DFT results

Q: What does DFT-r2SCAN give for BaNi₂Rh (Pmmn, #59)?
A: The absorptive part of the interband relative permittivity at 3 eV is 13 and the absorptive part of the interband relative permittivity at 5 eV is 4.9.

Task: estimate the DFT-r2SCAN result for ErOs2 (P63/mmc).
Answer: absorptive part of the interband relative permittivity at 0.5 eV 82, absorptive part of the interband relative permittivity at 0.75 eV 60, absorptive part of the interband relative permittivity at 1 eV 46, absorptive part of the interband relative permittivity at 1.25 eV 34, absorptive part of the interband relative permittivity at 1.5 eV 36 and absorptive part of the interband relative permittivity at 2 eV 35

Task: estimate the r²SCAN+rVV10 result for La₆P₃SSe₂ (C2/m, #12).
Answer: absorptive part of the interband relative permittivity at 0.5 eV 7.6, absorptive part of the interband relative permittivity at 0.75 eV 3.0, absorptive part of the interband relative permittivity at 1 eV 1.3, absorptive part of the interband relative permittivity at 1.25 eV 0.59, absorptive part of the interband relative permittivity at 1.5 eV 0.38 and absorptive part of the interband relative permittivity at 2 eV 0.70

Q: What does DFT-r2SCAN give for AlY₂Zn₅ (Cmcm, #63)?
A: The absorptive part of the interband relative permittivity at 0.5 eV is 101, the absorptive part of the interband relative permittivity at 0.75 eV is 46, the absorptive part of the interband relative permittivity at 1 eV is 32, the absorptive part of the interband relative permittivity at 1.25 eV is 28, the absorptive part of the interband relative permittivity at 1.5 eV is 25 and the absorptive part of the interband relative permittivity at 2 eV is 14.

Q: What does DFT-r2SCAN give for Y2Ga5Al (I4/mmm)?
A: The absorptive part of the interband relative permittivity at 3 eV is 14 and the absorptive part of the interband relative permittivity at 5 eV is 6.8.

Task: estimate the DFT-r2SCAN result for Ti5Nb5As6 (Amm2).
Answer: absorptive part of the interband relative permittivity at 0.5 eV 98, absorptive part of the interband relative permittivity at 0.75 eV 56, absorptive part of the interband relative permittivity at 1 eV 44, absorptive part of the interband relative permittivity at 1.25 eV 38, absorptive part of the interband relative permittivity at 1.5 eV 36 and absorptive part of the interband relative permittivity at 2 eV 24

Q: What does DFT-r2SCAN give for BaO₃Rh (P6₃/mmc, #194)?
A: The absorptive part of the interband relative permittivity at 0.5 eV is 0.63, the absorptive part of the interband relative permittivity at 0.75 eV is 0.18, the absorptive part of the interband relative permittivity at 1 eV is 0.28, the absorptive part of the interband relative permittivity at 1.25 eV is 0.23, the absorptive part of the interband relative permittivity at 1.5 eV is 0.29 and the absorptive part of the interband relative permittivity at 2 eV is 0.53.

Task: estimate the r²SCAN+rVV10 result for InLa₂Sb (Cmcm, #63).
Answer: absorptive part of the interband relative permittivity at 3 eV 10 and absorptive part of the interband relative permittivity at 5 eV 9.5

Q: What does DFT-r2SCAN give for InLa₂Ru (Amm2, #38)?
A: The absorptive part of the interband relative permittivity at 0.5 eV is 39, the absorptive part of the interband relative permittivity at 0.75 eV is 51, the absorptive part of the interband relative permittivity at 1 eV is 35, the absorptive part of the interband relative permittivity at 1.25 eV is 28, the absorptive part of the interband relative permittivity at 1.5 eV is 24 and the absorptive part of the interband relative permittivity at 2 eV is 24.

Task: estimate the DFT-r2SCAN result for In₄MgSn (C2/c, #15).
Answer: absorptive part of the interband relative permittivity at 3 eV 5.8 and absorptive part of the interband relative permittivity at 5 eV 1.3

Q: What does DFT-r2SCAN give for Cr₂Ni₉Sn (P4/mmm, #123)?
A: The absorptive part of the interband relative permittivity at 3 eV is 15 and the absorptive part of the interband relative permittivity at 5 eV is 5.7.

Q: What does DFT-r2SCAN give for InMg₄Pd (I4/mcm, #140)?
A: The absorptive part of the interband relative permittivity at 0.5 eV is 62, the absorptive part of the interband relative permittivity at 0.75 eV is 44, the absorptive part of the interband relative permittivity at 1 eV is 55, the absorptive part of the interband relative permittivity at 1.25 eV is 38, the absorptive part of the interband relative permittivity at 1.5 eV is 35 and the absorptive part of the interband relative permittivity at 2 eV is 11.

Q: What does DFT-r2SCAN give for Al₃Ir₂La₂ (C2/m, #12)?
A: The absorptive part of the interband relative permittivity at 3 eV is 14 and the absorptive part of the interband relative permittivity at 5 eV is 7.6.

Task: estimate the DFT-r2SCAN result for Au₆YZn₆ (Immm, #71).
Answer: absorptive part of the interband relative permittivity at 0.5 eV 151, absorptive part of the interband relative permittivity at 0.75 eV 97, absorptive part of the interband relative permittivity at 1 eV 54, absorptive part of the interband relative permittivity at 1.25 eV 36, absorptive part of the interband relative permittivity at 1.5 eV 23 and absorptive part of the interband relative permittivity at 2 eV 18

Task: estimate the DFT-r2SCAN result for Mg₂Pd₄Zn₃ (C2/m, #12).
Answer: absorptive part of the interband relative permittivity at 3 eV 6.2 and absorptive part of the interband relative permittivity at 5 eV 5.8

Q: What does DFT-r2SCAN give for HfIrSc₂ (Cmcm, #63)?
A: The absorptive part of the interband relative permittivity at 3 eV is 10 and the absorptive part of the interband relative permittivity at 5 eV is 8.7.